Computed values

HSE06 predicts that an In_Al center in Al2CaSe4 [Cccm, #66] (site fraction 1/12) has a substitution energy E_sub of 1.17 eV.
PBEsol predicts that an Au_Pt center in AlCu3Pt4 [C2/m, #12] (site fraction 1/16) has a substitution energy E_sub of 0.37 eV.
PBEsol gives a Fe_Ti center in β-AuTi3 [Pm-3n, #223] (site fraction 1/24) a substitution energy E_sub of 0.35 eV.
PET-OMat-S (machine-learned potential) predicts that a P_Bi center in rhombohedral AlBiO3 (site fraction 1/8) has a substitution energy E_sub of -0.10 eV.
HSE06 predicts that Li substituting for Ag (next to 4 Ag, 5 Al and 4 Cu) in Ag3CuAl3 [I4mm] (1 in 15) has a substitution energy E_sub of -0.52 eV.
r²SCAN+rVV10 predicts that a Zn_Te center in hexagonal gallium telluride (site fraction 1/16) (remark: doubtful: it includes the strain energy of another functional's geometry) has a substitution energy E_sub of 2.62 eV.
optB88-vdW predicts that a Cl_O center (site 3 of 4) in La-123 [P4mm, #99] (site fraction 1/28) (remark: doubtful: it includes the strain energy of another functional's geometry) has a substitution energy E_sub of 1.56 eV.
r2SCAN gives a Mn_Fe center in ferric titanate [C2/c, #15] (site fraction 1/8) a substitution energy E_sub of -0.94 eV.
r²SCAN+rVV10 predicts that a Bi_Se center (next to 1 Pt and 2 Sn) in PtSn2Se6 [C2/m, #12] (site fraction 1/18) has a substitution energy E_sub of 1.51 eV.
r2SCAN predicts that a Cu_Zn center (site 4 of 4) in Zn4Hg3Te7 [Cm, #8] (site fraction 1/12) has a substitution energy E_sub of 1.11 eV.
PET-MAD-S 1.6 (machine-learned potential) gives a Cd_Zr center (15-fold site) in Mn5Si3-type Zr5Si3 (site fraction 1/20) a substitution energy E_sub of 1.90 eV.
MACE-MPA-0 (machine-learned potential) gives a Sn_Si center in RhLaSi [P213, #198] (site fraction 1/8) a substitution energy E_sub of 0.87 eV.